{"compound": "tetragonal Fe₅CoNi₄", "space_group": "P4/m, no. 83", "system": "(101) slab, 8.9 Å thick film", "method": "r²SCAN+rVV10", "density of electronic states g(E) within roughly 0.2 eV on either side of the Fermi level [states/eV per atom]": 0.706, "spin polarization ratio near the Fermi energy [%]": -59.11, "highest spin moment of any atom [Bohr magnetons]": 3.215}
{"compound": "tetragonal TiWCu", "space_group": "P4/nmm, no. 129", "method": "rMS-RPBEl", "density of electronic states g(E) within roughly 0.2 eV on either side of the Fermi level [states/eV per atom]": 0.503}
{"compound": "tetragonal MgTi₂Ir₂", "space_group": "P4/mbm, no. 127", "method": "HSE06 hybrid DFT", "density of electronic states g(E) within roughly 0.2 eV on either side of the Fermi level [states/eV per atom]": 0.462}
{"compound": "tetragonal BaY₂O₂", "space_group": "I4/mmm, no. 139", "method": "DFT (PBEsol)", "density of electronic states g(E) within roughly 0.2 eV on either side of the Fermi level [states/eV per atom]": 0.660, "modulus of rigidity (Hill average) [GPa]": 18.32, "VRH Young's modulus [GPa]": 46.70, "second-order elastic constant C11 [GPa]": 84.86, "second-order elastic constant C12 [GPa]": 11.80, "second-order elastic constant C13 [GPa]": 17.78}